Simulation summary

At the RPBE//r²SCAN+rVV10 level, the etch step (*Si)SiBr3 + Br(g) → *Si• + SiBr4(g) (Br• breaking the last Si-Si back bond; once the site has reacted with 2 HBr) on Si(100)-(2×1), with one H on each dimer atom (1.18 nm² cell) (remark: r2SCAN+rVV10 missed its lab check on barriers; a barrierless path may exist; semilocal DFT tends to lower or remove radicals' barriers; the path was followed in a higher electronic state) shows an intrinsic barrier from the adsorbed state of 0.73 eV and an activation energy of the reverse reaction, measured from the adsorbed products of 2.77 eV.
At the HSE06 on r²SCAN geometries level, an O atom (neighbours Ga at 1.84 Å (which has 3 O), In at 2.15 Å (6 O), In at 2.16 Å (5 O); 2.44 Å from the defect) at an O vacancy holding one H (charge -1; as H on metal; the missing O was bonded to 2 In and 1 Ga; nearest metals Ga at 1.5 Å, In at 1.8 Å, In at 2.3 Å, Ga at 3.0 Å and Ga at 3.3 Å) in amorphous oxide of In and Ga in the atomic ratio 1:1 (remark: such values missed their lab check; a learned potential made the glass; it may ionize in a larger cell; metals trap two of the electrons, and in HSE06 such forms are almost never as stable as charge +1; the sign means little, as η is near 1) shows a ¹⁷O C_Q of 4.55 MHz and a quadrupole asymmetry parameter η of 0.92.
At the HISS + transition-state theory with r²SCAN prefactors level, hydrogen interstitial (H_i) in a-In-Sn-Zn-O with In:Sn:Zn = 3:1:2 (model 1 (145 atoms/cell)) (remark: a learned potential made the glass; the activation energy is too high, to judge by measurements on In-Ga-Zn oxides) shows a log₁₀(D₀ / cm² s⁻¹) for charge state +1, 100–400 °C of -2.7.
At the HSE06 on r²SCAN geometries level, an O atom (bonded to 4 In; 2.86 Å from the defect) at interstitial H (charge -1; as H on metal; nearest metals In at 1.7 Å, In at 2.2 Å, In at 2.6 Å, In at 2.8 Å and In at 2.9 Å) in amorphous In2O3 (remark: such values missed their lab check; a learned potential made the glass; usually not the lowest form at this charge; the sign means little, as η is near 1) shows a ¹⁷O C_Q of 1.24 MHz.
According to LAK on r²SCAN geometries, an O atom (bonded to 3 In and 1 Zn at 2.06 to 2.16 Å) in amorphous oxide of In and Zn in the atomic ratio 1:1 (defect-free, melt-quenched sample 5) (remark: such values missed their lab check; a learned potential made the glass) has a ¹⁷O C_Q of -3.26 MHz.
According to hybrid DFT (HSE06), Ir on Al's site in alpha-Al2O3 (space group R-3c) (charge -3, spin 1/2, about C1 symmetry, nucleus: Ir with 3 O at 1.98 to 2.25 Å, part of the defect and with the most spin) (remark: transition-metal guests' couplings missed their lab check; this charge is never the stable one; much of the isotropic part may be the PAW potential's error; the PAW potential made test molecules' isotropic parts too large; the orbital term is left out, and may be large; the isotropic part lacks core polarization; in a test radical the isotropic part was over 25% off the all-electron value) has an A_iso(¹⁹³Ir) of 269 MHz.
At the optB88-vdW//rev-vdW-DF2 level, AlCpCl adsorbed on Al/Cu-terminated θ-CuAl2(101) (remark: the same calculation in rev-vdW-DF2 missed its lab check) shows a reaction energy to form it from solid aluminum and gaseous CH₄, HCl and H₂ of 3.37 eV.
At the collision-limit rate theory on ωB97M-V//ωB97X-D3(BJ) level, the gas-phase conversion of MoH(O)₂Cl to MoH₂(O)₂ via protonolysis by H₂ with release of HCl (remark: this method missed its lab check on rates; no saddle was found, and the real rate may be far lower) shows a log10 of an upper bound on the fraction of collisions that lead to reaction at 100 °C in the high-pressure limit of -18.4, a log10 of an upper bound on the fraction of collisions that lead to reaction at 200 °C in the high-pressure limit of -14.5, a log10 of an upper bound on the fraction of collisions that lead to reaction at 300 °C in the high-pressure limit of -12.0 and a log10 of an upper bound on the fraction of collisions that lead to reaction at 400 °C in the high-pressure limit of -10.2.
At the hybrid DFT (HSE06) level, Ga on Zr's site in monoclinic ZrO2 (space group P21/c) (net spin 2 μB at charge +1 and 1 μB at charge 0, in a metastable form at charge +1) (remark: the same atoms are lower as another defect; the host also self-traps holes; from an extrapolated curve; such barriers missed their lab check, and real ones can be far lower) shows a classical activation energy for hole capture at charge 0, from the CC diagram of 0.07 eV and a Marcus activation energy for hole capture by the defect in charge state 0 of 0.09 eV.
At the PBEsol on rescaled r²SCAN geometries level, a free-standing 0.76 nm thick (10-10) film of Ni2Al3 (space group P-3m1) (7 atomic layers, both faces Al-terminated, 300 K, current along [1-210]) (remark: not checked against measurements) shows a ballistic electrical conductance per unit width with a rigid -0.2 eV shift of the Fermi level of 4.11 G₀/nm, a ballistic electrical conductance per unit width with a rigid -0.1 eV shift of the Fermi level of 4.21 G₀/nm, a ballistic electrical conductance per unit width with a rigid +0.1 eV shift of the Fermi level of 4.79 G₀/nm and a ballistic electrical conductance per unit width with a rigid +0.2 eV shift of the Fermi level of 5.36 G₀/nm.
According to DFT (r2SCAN), a Ga dangling bond (backed by two As and one O) near the interface of Al2O3 on Ga-terminated GaAs(001) (0.5 Å into the GaAs from interface 2, the lower cation-terminated (001) face of GaAs against Al2O3, total charge 0, reaction: Ga• + H2 → Ga-H + H) (remark: one path at one site in one model; not checked against measurements) has an energy of the separated products relative to the separated reactants of 1.39 eV.
At the r²SCAN+rVV10//rev-vdW-DF2 level, HCOOH* → HCO* + OH* on (CH₃)₃CN-precovered Mo(321) (3.0 (CH₃)₃CN/nm²) (surface cell area 1.67 nm²) (remark: not checked against measurements; the layer rearranges into a lower form than its reference; the layer has a lower arrangement that the search missed; the search may have missed a lower arrangement of the layer) shows a reaction energy with each species adsorbed separately of -2.00 eV.
According to HSE06 ΔSCF, a Si atom (bonded to 1 H at 1.43 Å and 3 N at 1.71 to 1.76 Å; bonded to the added H; 3.6 Å into the amorphous Si3N4 from the interface) at interstitial H (charge -1; 4.6 Å into the amorphous Si3N4 from the interface) in a stack of Si3N4 on Si(001) (remark: atoms' shifts narrowly missed their lab check; one small model of the interface; the frozen core made Si's shifts 12% too large in test molecules) has a Si 2p core-level shift (CLS) referenced to the same atom in the defect-free cell of -1.35 eV.
According to r²SCAN ΔSCF on r²SCAN+rVV10 geometries, an F atom (bonded to W; F-W 1.82 Å) of intact adsorbed WF6 on fluorinated m-HfO₂(1̄11) at a coverage of 18.3 F atoms nm⁻² (coverage 0.76 × 10¹⁴ cm⁻²) (remark: its lab check passed, but had no case like this; the surface is metastable, as it has a lower form; a bond of the surface opens; less sure, as electrons probably drifted into a level that the hole pulls down) has a F 1s core-level binding energy (CLBE, from the surface's pre-adsorption vacuum level, aligned to one measured peak) of 693.83 eV.
At the hybrid DFT (HSE06) level, V_O with added Cl near the a-HfO₂/a-SiO₂ interface (in the amorphous HfO₂, 1.2 Å away from interface 1) (remark: one site in one model; a nearby site is lower; a lower state of another sort isn't counted; a lower structure may be missing; includes a wider rearrangement of the stack; not checked against measurements) shows a binding energy with respect to atomic Cl (positive = exothermic binding) at EF = EV of amorphous HfO₂ of 0.94 eV and an E_bind of Cl (isolated-atom reference, positive = stable against loss of the atom), EF at mid-gap of amorphous HfO₂ of 3.71 eV.
At the r²SCAN+rVV10 level, rock salt Zn0.67Mg0.33O with Na on 8.33% of the cation sites and compensating vacancies on 4.17% of the O sites (stress-free, one quasi-random Zn28Mg16Na4O46 cell) shows a V per cation of 19.32 Å³.
According to r²SCAN+rVV10, the band of the symmetric N-H stretch of hydrogen-bonded NH2 bonded to Si (one mode per cell) at the reacting site after the step N-H* + Ru(EtCp)(dmpd) → N-Ru(EtCp)* + Hdmpd (dmpd = 2,4-dimethylpentadienyl) on β-Si₃N₄(0001) surface terminated with 6.0 NH₂ and 6.0 NH per nm² (cell area 1.5 nm²) (remark: not checked against measurements; the product may have lower forms) has an IIR per cell (E ⊥ surface) of 25 km/mol.
According to r²SCAN-D4/SMD//B3LYP-D4 with no outer waters, the aqueous equilibrium [HfCl2(H2O)5]²⁺ + Cl⁻ ⇌ [HfCl3(H2O)4]⁺ + H2O (remark: the same calculation in ωB97M-V/SMD missed its lab check; the method's mean absolute error on like measurements is 10.1 log units) has a log₁₀ K_bind (25 °C) of 10.3.
According to PBE0-D3(BJ)/SMD//B3LYP-D4, In silicate In-O scission by H₂O₂(aq) (cluster model In(OH)₂(H₂O)-OSi(OH)₃, no O-O scission) (3 added explicit waters, c(etchant) = 1 mol/L, via initial addition of the new group to the metal) (remark: this method missed its lab check; includes the metal's uptake of water; the metal may hold too few waters; forms with a further bridge, which can be much lower, were left out) has a relative Gibbs energy of IM3 (bond unbroken, new non-aqua ligand on the metal center, separated reactants = 0, 25 °C) of -3.7 kJ/mol and a Gibbs free energy change from the separated reactants to the product complex at 25 °C of -11.2 kJ/mol.
According to binary-encounter-Bethe (BEB) theory on G0W0 levels//ωB97X-D3(BJ), gaseous SiEt2Cl (name: chlorodiethylsilicon) (remark: not checked against measurements) has a total electron-impact ionization cross section at 10 eV of 0.298 Å², a total electron-impact ionization cross section at 12 eV of 0.778 Å², a total electron-impact ionization cross section at 15 eV of 2.92 Å², a total electron-impact ionization cross section at 20 eV of 7.50 Å², a total electron-impact ionization cross section at 30 eV of 13.8 Å² and a total electron-impact ionization cross section at 50 eV of 18.5 Å².
At the r²SCAN+rVV10 level, Si dopant on the Hf site at the 180° (010) domain wall in orthorhombic Pca2_1 Hf₀.₅Zr₀.₅O₂ (with the tetragonal pattern reversed and the polar layers in register, which is locally Pbca, cations ordered in planes that alternate along c, at +1% biaxial strain across the polar axis, charge 0, defect at (0, 0, 0) of the non-polar parent's cell, one defect per 53 Å² of wall) (remark: not checked against measurements) shows a binding energy between defect and domain wall, Eb > 0 for attraction of -0.033 eV and an abs(E_domain 1 − E_domain 2) of the defect of 0.000 eV.
According to r²SCAN with HSE06 band edges, Asᵢ in AlInP₂ (space group P4̄m2, #115) (chemical potentials referenced to the elemental phases) (remark: a lower state may be missing; not checked against measurements) has a ΔHf (EF = E_VBM + Eg/2) of 3.29 eV and a preferred defect charge q with the electron chemical potential at mid-gap of 0.00 e.
At the DFT (r2SCAN) level, cleavage through a sheet of Al on Cu sites in the (100) plane of Cu (space group Fm-3m) (3.92 Al per nm² or 1 per 4 primitive cells of the plane, neutral cell, cut between atomic planes 1.79 Å apart) shows a cleavage stress σ at an opening of 2.2 Å (unrelaxed) of 4.79 GPa.
At the DFT (r2SCAN) level, an O atom (bonded to 3 Ga; 2.57 Å from the defect) at interstitial H (charge -1; as H on metal; nearest metals Ga at 1.5 Å, Ga at 2.5 Å, Ga at 2.8 Å, Ga at 2.9 Å and Ga at 2.9 Å) in amorphous oxide of Ga and Zn in the atomic ratio 5:1 (remark: such values missed their lab check; a learned potential made the glass; usually not the lowest form at this charge; includes a lasting rearrangement of the glass) shows a ¹⁷O C_Q of 5.93 MHz and a quadrupole asymmetry parameter η of 0.23.